Task: estimate the r²SCAN result for the (11-22) surface of Li9Ir8Al19 in P-31m.
Answer: work function 3.9 eV

Task: estimate the r²SCAN result for a (421)-oriented surface of Co$_5$Ni$_2$ in No. 12.
Answer: surface energy 2.6 J/m2

Task: estimate the r²SCAN result for TaW$_5$TcO$_{21}$ in No. 1.
Answer: formation energy -2.2 eV/atom

Task: estimate the r²SCAN result for NiThN$_2$ in No. 123.
Answer: bulk modulus 218 GPa

Task: estimate the r²SCAN result for TmAuS$_2$ in No. 166.
Answer: volume 26 Å³/atom

Task: estimate the r²SCAN result for WC-type tantalum nitride.
Answer: shear modulus 258 GPa and Young's modulus 624 GPa
Measurements on TaN (hcp) find a Young's modulus of 575.6 GPa.

Task: estimate the r²SCAN+rVV10 result for a neutral vacancy on the Se sublattice in ThSnSe$_3$ in No. 63.
Answer: change of the net moment by a vacancy 0.00 μB

Task: estimate the GGA-PBEsol result for CuCdZnTe$_3$ in No. 164.
Answer: magnetic moment 0.0 μB/atom

Task: estimate the r²SCAN+D4 result for ZrGeSi2Te6 in R3.
Answer: barrier to sliding 1.72 meV/Å² and barrier to sliding, at the harder gap if there are two 1.72 meV/Å²

Task: estimate the r²SCAN result for a (12$\bar{3}$8)-oriented surface of Ti$_4$CoBe$_3$ in No. 166.
Answer: work function 3.7 eV

Task: estimate the r²SCAN result for MgNi$_2$ in No. 194 (remark: the magnetic order is undecided).
Answer: magnetic moment 0.2 μB/atom

Q: What does QSGW with the vertex give for Sr$_2$PdSe in No. 166?
A: The band gap by QSGW with the vertex is 1.65 eV and the least direct gap by QSGW with the vertex is 1.65 eV.

Task: estimate the RPBE result for a (010)-oriented surface of NiAuSn$_8$ in No. 21.
Answer: adsorption energy of C by RPBE 4.15 eV, adsorption energy of CH3 by RPBE 1.34 eV and adsorption energy of C less that of CH3 by RPBE 2.81 eV

Q: What does the study of doping limits (r²SCAN, against HSE06's band edges) give for rock-salt LaP in Fm-3m?
A: The p-type doping limit above the valence-band top is -0.42 eV and the n-type doping limit below the conduction-band bottom is -2.59 eV.

Q: What does r²SCAN give for Mg$_{11}$Zn$_4$TiS$_{16}$ in No. 139?
A: The formation energy is -1.4 eV/atom.

Task: estimate the r²SCAN+rVV10 result for CsRbAg2PdTe3 in P21/m.
Answer: density 6.17 g/cm³, energy above competing phases 64 meV/atom, cohesive energy 3.11 eV/atom and states at Fermi level 0.33 per eV per atom

Q: What does r²SCAN give for YZrPd$_2$ in No. 38?
A: The formation energy is -0.8 eV/atom.

Q: What does r²SCAN+rVV10 give for LaAc4Mg2AlSi2N10 in P21/m?
A: The formation energy is -1.5 eV/atom.

Task: estimate the r²SCAN result for ZrPtGe in No. 62.
Answer: formation energy -1.1 eV/atom

Q: What does r²SCAN+rVV10 give for a (101)-oriented surface of rubidium cadmium chloride in No. 62 (remark: perhaps lowered by a distortion)?
A: The surface energy is 0.4 J/m2.

Q: What does r²SCAN give for Ca$_4$As$_2$Se in No. 166?
A: The density is 3.29 g/cm³, the energy above competing phases is 59 meV/atom and the cohesive energy is 3.96 eV/atom.

Task: estimate the r²SCAN+rVV10 result for Zn2Ga2S5 in C2.
Answer: shear modulus 31 GPa and Young's modulus 78 GPa

Q: What does GGA-PBEsol give for a (010)-oriented surface of ThSiS$_4$ in No. 14?
A: The surface energy is 0.4 J/m2.

Q: What does r²SCAN give for Ag at an interstitial site in In$_2$(CN$_2$)$_3$ in No. 167?
A: The volume that one added Ag atom takes up is 3.5 Å³ and the change of the cell's net moment with one Ag atom added is 0.00 μB.

Q: What does r²SCAN give for Tl$_2$Mg$_{12}$Cd$_4$InAlSe$_{18}$ in No. 1?
A: The magnetic moment is 0.0 μB/atom.

Task: estimate the HSE result for Zn$_2$PdO$_4$ in No. 91.
Answer: computed least direct gap 3.01 eV

Task: estimate the r²SCAN+rVV10 result for CuInMo3I8 in P-1.
Answer: computed band gap 1.4 eV

Q: What does r²SCAN give for CrIrAu in No. 129?
A: The bulk modulus is 179 GPa.

Task: estimate the HSEsol result for Cs$_{12}$Ag$_6$Bi$_5$ICl$_{36}$ in No. 12.
Answer: computed band gap 1.8 eV

Q: What does r²SCAN give for Zr$_2$AlN in No. 63?
A: The shear modulus is 102 GPa and the Young's modulus is 252 GPa.

Q: What does r²SCAN+U+rVV10 give for TaVO5 in Pnma?
A: The formation energy is -2.7 eV/atom.

Q: What does r²SCAN give for B$_{13}$C$_3$N$_{12}$ in No. 164?
A: The density is 2.17 g/cm³, the energy above competing phases is 38 meV/atom and the cohesive energy is 6.89 eV/atom.